First-principles data

| Formula | Case | Theory | Remark | Result |
|---|---|---|---|---|
| elementary step CH3CH2OH* + * → CH3CH2O* + H* on Pt(111) | - | optB88-vdW//rev-vdW-DF2 | the same calculation in rev-vdW-DF2 missed its lab check | activation energy (E_a) relative to the adsorbed reactant state 0.88 eV; energy of the activated complex relative to the reactant in the gas phase 0.15 eV |
| bare amorphous HfO2 | etch step NF3(g) → 2 F (each on 1 Hf) + NF (on 1 O), with the surface's Hf-O parted (NF3 breaking its N-F bond), 1.19 nm² cell | transition-state theory on ωB97M-V//r²SCAN+rVV10 | not checked against measurements; one patch of a glass that a learned potential made | log10(rate/s⁻¹) per free site, from the gas at 1 Torr and 250 °C 3.5; log10(rate/s⁻¹) per free site, from the gas at 1 Torr and 600 °C 2.9; lg(k/s⁻¹) at 25 °C, reactant already adsorbed 7.3; lg(k/s⁻¹) at 250 °C, reactant already adsorbed 9.6; lg(k/s⁻¹) at 600 °C, reactant already adsorbed 10.8 |